First-principles data

the first transition state in the aqueous cleavage of the Ti-O bond of Ti(OH)3-OTi(OH)3 (a cluster model of TiO2) by HBr, 3 further explicit waters, etchant at 1 mol/L, its parts already together, a path on which the metal first binds the new group; at this point: Ti-Br forms / B3LYP-D4/C-PCM / d(Ti–O) for the bond to the leaving group 1.894 Å / imaginary frequency magnitude 57 cm-1 / interatomic distance r(Ti-Br) for the developing bond 3.245 Å / entering group–reaction centre–leaving group angle 81 °
transition state for hydrolysis of the Ti-O bond of the Ti(OH)F2-OTi(OH)3 cluster model of TiO2 in water, 3 further explicit waters, in pure water, hydrolysis; at this point: Ti-O breaks / B3LYP-D4/C-PCM / d(Ti–O) for the bond to the leaving group 3.105 Å / imaginary frequency magnitude 92 cm-1